Computed values

* Hf5RhGa2 (space group I4/mcm): DFT (r2SCAN) (remark: the magnetic order is undecided) magnetization M 0.1 μB/atom
* tetragonal Ta (space group P42/mnm): DFT (PBEsol) E_form 0.0 eV atom⁻¹
* orthorhombic Ba3AlBi3 (space group Cmce): r2SCAN+rVV10 magnetization M 0.0 μB/atom
* CaZr2ON2 (space group P4/nmm): DFT (r2SCAN) rigidity modulus 127 GPa, Young's modulus 312 GPa
* NaBiO3 (space group C2/m): r2SCAN+rVV10 E_form -1.3 eV atom⁻¹
* orthorhombic MgGaAlON2 (space group Cmc21): HSE06 with spin-orbit coupling where it matters, at 300 K density of states effective mass for electrons m_de with the HSE06 hybrid functional 0.27 m₀
* orthorhombic SrLaInSeS3 (space group Pnma): r2SCAN+rVV10 mass density 4.86 g/cm3, cohesive energy 4.80 eV atom⁻¹
* orthorhombic CdBeTe2 (space group Pna21): r2SCAN+rVV10 average volume per atom 28 Å³/atom
* rhombohedral Pb8Cd(BO3)6 (space group R-3): hybrid DFT (HSE06) calculated minimum direct energy gap 4.15 eV
* monoclinic Tl2TiO5 (space group C2/m): hybrid DFT (HSE06) calculated band-gap energy 1.9 eV
* 2H-NbTe2: r2SCAN+rVV10 E_form -0.5 eV atom⁻¹
* monoclinic La2ZnNiO6 (space group P21/c): the study of doping limits (r2SCAN, against HSE06's band edges) p-type Fermi-level pinning energy above the valence-band maximum 0.94 eV, n-type Fermi-level pinning position below the conduction band edge -0.17 eV, minimum of the electron and hole doping limits -0.17 eV
* rhombohedral Cs2CaHgF6 (space group R3): DFT (r2SCAN) compression modulus 24 GPa
* cubic Cs3Ga7Ge6As4 (space group F-43m): r2SCAN+rVV10 magnetization M 0.0 μB/atom
* monoclinic Fe3Se4 (space group C2/m): DFT (r2SCAN) mass density 5.70 g/cm3, ΔE vs. competing phases 87 meV per atom, cohesive energy 3.77 eV atom⁻¹, DOS(E_F) 0.42 per eV per atom; vs lab value: density = 6.52 g/cm³ (monoclinic, pseudo NiAs type, powder, 293 K, X-ray density from cell, neutron diffraction)
* trigonal Ga2Ge2AsTe (space group P-3m1): G0W0@r2SCAN (with r2SCAN's spin-orbit coupling added) calculated spin-orbit-corrected G0W0 minimum direct gap 0.73 eV, calculated minimum direct gap minus fundamental gap from G0W0 with spin-orbit coupling 0.02 eV
* monoclinic Y5Ni10Al2 (10-1) surface (space group Cm), spin-restricted: DFT (r2SCAN) surface formation energy 1.6 J/m²
* cubic Ra2LaSbO6 (100) surface (space group Fm-3m): HSE06, with the vacuum from r2SCAN HSE06-calculated ionization energy (IE) 5.42 eV, electron affinity (EA) from the HSE06 hybrid functional -0.05 eV
* tetragonal ordered Cs0.5Rb0.5In0.5Al0.5Se2 (space group P4/nbm): r2SCAN+rVV10 average surface energy of the equilibrium crystal shape 0.35 J/m², relative area of the most exposed facet family in the Wulff construction 39 %, flatness of the crystal's equilibrium form 1, elongation of the equilibrium crystal shape 1.79, ECS sphericity 0.91, E_form (5 nm NP) -1.130 eV atom⁻¹
* hexagonal Ce2Co3Ga (space group P63/mmc): DFT (r2SCAN) compression modulus 87 GPa
* triclinic K2Li3MnO4 (space group P-1): r2SCAN+U mass density 2.72 g/cm3
* KGdO2 (space group R-3m): r2SCAN+rVV10 E_form -3.0 eV atom⁻¹
* tetragonal GaZr2AsSeS (space group P-4m2): DFT (r2SCAN) mass density 6.52 g/cm3, ΔE vs. competing phases 2 meV per atom, cohesive energy 5.07 eV atom⁻¹, DOS(E_F) 0.13 per eV per atom
* orthorhombic W3CrNi4B4 (space group Pmn21): DFT (r2SCAN) (remark: the magnetic order is undecided) magnetization M 0.0 μB/atom
* cubic Bi4Ni6O19 (space group I23), neutral vacant O site, O-rich limit: DFT (r2SCAN) formation energy -0.3 eV
* orthorhombic Ca4Ga (space group Pbcm), N in an interstitial position: DFT (r2SCAN) (remark: in a cell of 20 atoms) E_b of one added N atom 2.63 eV, ΔV on adding one N atom -20.2 Å3
* monoclinic NbWO5 (space group C2/m): r2SCAN+U magnetization M 0.0 μB/atom
* tetragonal Fe5As4 (space group I4/m): DFT (r2SCAN) average volume per atom 15 Å³/atom
* orthorhombic CaV3Sb4 (space group Fmmm): DFT (r2SCAN) maximum local magnetic moment 1.75 μB, saturation magnetic polarisation J_s 0.00 T, absolute value of the spin polarization at E_F 0.00 %
* triclinic Hg2Mo3I7Br (space group P-1): hybrid DFT (HSE06) calculated minimum direct energy gap 2.25 eV
* trigonal La3Dy3Cu2Si2S14 (space group P3): the study of doping limits (r2SCAN+rVV10, against HSE06's band edges) p-type Fermi-level pinning energy above the valence-band maximum 0.02 eV, n-type Fermi-level pinning position below the conduction band edge 0.53 eV
* tetragonal Pd2AuPb (space group P4/mmm): DFT (r2SCAN) average volume per atom 18 Å³/atom